Relaxed structures from a DFT study of these cases:
- the reaction Li* + F* → Li vacancy + LiF(g) at a top Li atom (originally bonded to 5 F) on LiF(100)
- the reaction Li* + F* + 2 PEt3(g) → Li vacancy + LiF(PEt3)2(g) at a top Li atom (originally bonded to 5 F) on LiF(100)
- the etch reaction LiF(s) + 2 PEt3(g) → LiF(PEt3)2(g) of bulk LiF (Fm-3m)
- a top Li atom (originally bonded to 5 F) carrying 1 PEt3 on LiF(100)

They can include metastable forms and reference structures, such as a clean host or a free molecule. Learned potentials proposed many of the starting structures, and made any amorphous part.

A molecule (C12FH30LiP2), relaxed in r2SCAN+rVV10:
46
C12FH30LiP2
Li -0.535 0.933 -1.292
F 0.053 0.031 -2.545
P 1.831 1.121 -0.426
C 2.179 -0.681 -0.23
C 3.638 -1.12 -0.202
C 2.726 1.519 -1.983
C 2.464 2.945 -2.458
C 2.916 1.902 0.849
C 2.48 1.576 2.273
H 1.667 -1.009 0.68
H 1.64 -1.13 -1.071
H 4.178 -0.69 0.643
H 3.709 -2.207 -0.115
H 4.16 -0.833 -1.116
H 3.798 1.345 -1.856
H 2.334 0.805 -2.712
H 3.001 3.15 -3.385
H 2.781 3.688 -1.723
H 1.401 3.096 -2.652
H 3.956 1.602 0.682
H 2.871 2.982 0.682
H 2.541 0.504 2.472
H 3.11 2.083 3.007
H 1.448 1.885 2.448
P -2.4 -0.275 -0.062
C -3.759 0.345 1.026
C -4.604 -0.69 1.76
C -3.283 -1.344 -1.273
C -2.316 -2.125 -2.164
C -1.546 -1.517 0.997
C -0.919 -0.888 2.238
H -3.296 1.033 1.739
H -4.388 0.968 0.383
H -4 -1.294 2.438
H -5.375 -0.2 2.358
H -5.107 -1.367 1.069
H -3.967 -2.019 -0.751
H -3.897 -0.672 -1.882
H -2.86 -2.612 -2.975
H -1.81 -2.908 -1.596
H -1.548 -1.471 -2.588
H -2.236 -2.323 1.267
H -0.769 -1.961 0.368
H -1.678 -0.501 2.92
H -0.323 -1.618 2.789
H -0.265 -0.057 1.966

A molecule (C12FH30LiP2), relaxed in r2SCAN+rVV10:
46
C12FH30LiP2
Li -0.552 0.088 -0.531
F -1.742 -0.375 0.522
P 0.504 -2.176 -0.263
C 1.876 -3.259 -0.858
C 3.252 -2.685 -0.539
C 0.678 -2.234 1.572
C 0.796 -3.607 2.224
C -0.975 -3.234 -0.544
C -1.425 -3.236 -2.002
H 1.753 -3.359 -1.94
H 1.766 -4.263 -0.435
H 4.046 -3.297 -0.97
H 3.358 -1.672 -0.934
H 3.421 -2.638 0.538
H 1.542 -1.615 1.831
H -0.206 -1.694 1.924
H -0.076 -4.227 2.015
H 0.872 -3.508 3.309
H 1.681 -4.147 1.884
H -0.779 -4.254 -0.201
H -1.751 -2.792 0.086
H -1.686 -2.227 -2.327
H -0.648 -3.613 -2.67
H -2.307 -3.864 -2.136
P -0.309 2.613 -0.379
C -2.018 3.274 -0.161
C -2.784 2.599 0.976
C 0.465 2.955 1.265
C 0.468 1.732 2.181
C 0.459 3.929 -1.416
C -0.137 4.009 -2.818
H -1.953 4.358 -0.009
H -2.541 3.113 -1.108
H -2.357 2.864 1.945
H -3.824 2.93 0.977
H -2.752 1.51 0.88
H 1.491 3.284 1.071
H -0.054 3.8 1.729
H -0.526 1.296 2.28
H 1.113 0.951 1.771
H 0.843 1.988 3.174
H 0.361 4.89 -0.899
H 1.528 3.704 -1.472
H -1.188 4.299 -2.788
H -0.072 3.046 -3.329
H 0.391 4.745 -3.426
